Calculated properties

## amorphous HfO₂ film surface with an areal OH density of 6.7/nm², reaction C2H6ClOSi* + H* → C2H7ClOSi at a full inhibitor layer of dichlorodimethylsilane (bound by SiMe2Cl2 + H* → SiC2H6Cl* + HCl; 3.3 per nm²), surface cell area 1.19 nm²
r2SCAN+rVV10 results
remark: one patch of a glass that a learned potential made; the saddle may be that of another motion
H-O distance at the transition state (a bond that the reaction forms): 0.97 Å
O-H distance at the transition state (a bond that the reaction breaks): 2.61 Å
O-Hf distance at the transition state (a bond that the reaction breaks, shorter of two): 2.37 Å
O-Hf distance at the transition state (a bond that the reaction breaks, longer of two): 3.73 Å
lower bound on the transition state's imaginary frequency: 271 cm-1
zero-point correction to the activation barrier: -0.03 eV

## amorphous WO3 with 4.1 OH per nm² (a model of tungsten's native oxide), carrying the product of O-H* + Ru(dmpd)2 → O-Ru(dmpd)* + Hdmpd, reaction Ru(dmpd)* + H2 → RuH(dmpd)* + H* (with that H on an atom that held the fragment), surface cell area 1.46 nm²
r2SCAN+rVV10 results
remark: an unconfirmed saddle; one patch of a glass that a learned potential made; the precursor's own reaction is doubtful
H-O distance at the transition state (a bond that the reaction forms): 1.06 Å
Ru-H distance at the transition state (a bond that the reaction forms): 1.68 Å
H-H distance at the transition state (a bond that the reaction breaks): 1.50 Å
lower bound on the transition state's imaginary frequency: 133 cm-1